Simulation summary

Ag2 Au1 In4 (P$\bar{1}$)
functional: r²SCAN+D3(BJ)-ATM
density of states within about 0.4 eV of the Fermi level: 0.369 states/eV per atom

Au4 Ba3 Mg4 (Immm)
functional: OFR2
density of states within about 0.4 eV of the Fermi level: 0.558 states/eV per atom

TaNb2C3 (P4/nmm)
functional: SG4
density of states within about 0.4 eV of the Fermi level: 0.338 states/eV per atom

Mg1 Nb3 O8 (Cm)
functional: vdW-DF3-opt2
density of states within about 0.4 eV of the Fermi level: 0.242 states/eV per atom

Hf1 Nb3 O8 (R$\bar{3}$m)
functional: r2SCAN meta-GGA
remark: doubtful: the average over energy may be far from the value at the Fermi level itself, and can even change the other way
density of states within about 0.4 eV of the Fermi level: 0.632 states/eV per atom

Ge3 Hf5 (P6$_3$/mcm), Ta$_{Hf}$ defect (15-fold site), 1 in 20
functional: r2SCAN meta-GGA
density of states within about 0.4 eV of the Fermi level: 0.492 states/eV per atom

Hf2 N4 Nb1 Zr1 (I$\bar{4}$m2), N$_{i}^{0}$ defect, 32-atom cell
functional: SOGGA
density of states within about 0.4 eV of the Fermi level: 0.333 states/eV per atom

Co2 In4 Sc5 (Pbam)
functional: DFT-LDA
density of states within about 0.4 eV of the Fermi level: 0.683 states/eV per atom

La2Ni2SbP (P-6m2), neutral P vacancy, 24-atom cell
functional: WC
density of states within about 0.4 eV of the Fermi level: 0.680 states/eV per atom

Cd1 Ge1 Li2 (Fm$\bar{3}$m)
functional: optB88-vdW
density of states within about 0.4 eV of the Fermi level: 0.284 states/eV per atom

Gd1 Ru2 Si2 (I4/mmm), Ga$_{Si}$ defect, 25% Ga
functional: LDA+U
density of states within about 0.4 eV of the Fermi level: 0.546 states/eV per atom
spin polarisation near the Fermi level: 1.02 %
net spin moment of the cell: 14.43 μB
largest spin moment on one atom: 6.936 μB

Au2 Ga1 La2 (P4/mbm), Sr$_{La}$ defect, 1 in 12
functional: optPBE-vdW
density of states within about 0.4 eV of the Fermi level: 0.741 states/eV per atom